Simulation summary

Within DFT-PBEsol, ScAgZn2 (F-43m) (remark: without LO-TO splitting) is found to have a top optical phonon of 241 cm⁻¹.

Within SevenNet-0 (machine-learned potential), EuAgSeF (P4/nmm) (remark: without LO-TO splitting) is found to have a top optical phonon of 260 cm⁻¹.

Within PET-MAD-S 1.6 (machine-learned potential), the La-Rh-Ag compound La2Rh2Ag (P2/m) (ε_biax = +1.2% in the (001) plane) (remark: without LO-TO splitting) is found to have a top optical phonon of 166 cm⁻¹.

Cd2Hg3STe4 (Cm) (-2.4% strain applied along the [010] axis) was studied in DFT-PBEsol (remark: without LO-TO splitting), where its top optical phonon equals 257 cm⁻¹.

Within PET-OMat-S (machine-learned potential), the Mo-Pt compound MoPt4 (I4/m) (ε_biax = -1% in the (001) plane) (remark: without LO-TO splitting) is found to have a top optical phonon of 171 cm⁻¹.

Within MACE-MPA-0 (machine-learned potential), Ir2CuAl (Fm-3m) (remark: without LO-TO splitting) is found to have a top optical phonon of 292 cm⁻¹.

SrIrCuZn (R3m) (-1.5% uniaxial strain along [1-100], other dimensions held) was studied in DFT-PBEsol (remark: without LO-TO splitting), where its top optical phonon equals 259 cm⁻¹.

SrZnPd2Ga (I-4m2) was studied in DFT-PBEsol (remark: without LO-TO splitting), where its top optical phonon equals 193 cm⁻¹.